[r2SCAN meta-GGA] Rb4Pt3S5 [P63/mcm], (0001) surface: surface energy σ = 0.16 J m-2
[r2SCAN meta-GGA] BBe2CuS4 [Pmn21], (120) surface plane: surface energy σ = 0.57 J m-2
[r2SCAN meta-GGA] As2Ir2Sr [I4/mmm], (103) surface plane: surface energy σ = 0.63 J m-2
[DFT (PBEsol)] Cu3La3P4 [I-43d], (310) surface plane: surface energy σ = 0.98 J m-2
[r2SCAN meta-GGA] B2CHf2 [P63/mmc], (11-28) surface plane: surface energy σ = 3.10 J m-2
[r2SCAN meta-GGA] F2N6Zr7 [P-3m1], (0001) surface plane: surface energy σ = 0.04 J m-2
[r2SCAN meta-GGA] PPtSb [P213], (100) surface plane: surface energy σ = 1.07 J m-2
[r²SCAN+rVV10] In5RbTe8 [I-4m2], (310) surface plane: surface energy σ = 0.46 J m-2